1. NaBeAsO4 (I-4), (112) surface: r2SCAN meta-GGA surface energy σ 0.87 J/m2
2. LiNi3O4 (C2/m): r2SCAN+U E_form -1.37 eV per atom